[r²SCAN+rVV10] In2 Mg1 S4 (space group R-3m): me* = 0.21 mₑ
[r²SCAN+rVV10] As4 Ba4 Nb1 (space group P4₂/nmc): E_form = -1.18 eV atom⁻¹
[r²SCAN+rVV10] Au1 Br7 Te1 (space group P-1): Au–Br nearest-neighbor distance = 2.43 Å, Te–Br nearest-neighbor distance = 2.51 Å
[r2SCAN] Cu9 Y1 Zr2 (space group R-3m): total magnetic moment per atom = 0.00 μB per atom
[r²SCAN+U] B1 F5 Mn1 (space group C2/c): DOS effective mass md* of the conduction band = 0.66 mₑ, NC (300 K) = 1.3e+19 cm^-3, energy distance to the next-lowest conduction band with the same spin orientation = 0.37 eV, effective mass (holes) = 8.8 mₑ, mh* (DOS) = 13 mₑ, valence band effective density of states Nv at 300 K = 1.2e+21 cm^-3
[r2SCAN] S6 Sc3 Y2 (space group C2/m): resistivity–mean free path product along the worst axis = 19.9 ×10⁻¹⁶ Ω m²
[r2SCAN] Ge5 Ir2 La5 (space group C2/m): electron occupation of the 4s subshell per germanium atom = 1.4, band center ε_4s − EF of occupied Ge states = -8.29 eV, electron occupation of the 4p subshell per germanium atom = 2.9, band center ε_4p − EF of occupied Ge states = -2.16 eV
[r²SCAN+rVV10] C7H9LiO9S (space group P-1): elastic shear modulus = 9.9 GPa, Young modulus = 25.9 GPa, Poisson ratio = 0.31, D_calc = 1.86 g/cm³, hydrostatic bulk modulus = 16.5 GPa, elastic anisotropy index Aᵁ = 12
[r2SCAN] Fe5 Ga3 Sn2 (space group Cmcm): ωp = 4.03 eV, r.m.s. Fermi speed = 4.31 ×10⁵ m/s, ρ0λ product = 17.1 ×10⁻¹⁶ Ω m², minimum plasma frequency = 3.39 eV, largest principal plasma frequency = 4.94 eV, electrical resistivity times electron mean free path (ρ·λ) for transport along the best axis = 12.1 ×10⁻¹⁶ Ω m²
[r2SCAN] Ir1 Nb1 Pt1 Ti1 (space group Pmmm): mean ε2 over 800–2500 nm (interband only, no Drude term) = 23
[r2SCAN] CrPd3Pt12 (space group P4/mmm): E_form = -0.11 eV atom⁻¹
[r2SCAN] Sc2NbGa3 (space group Cmmm): ⟨V_Bader⟩(Sc) = 11.6 Å³, ⟨V_Bader⟩(Nb) = 18.6 Å³, ⟨V_Bader⟩(Ga) = 21.2 Å³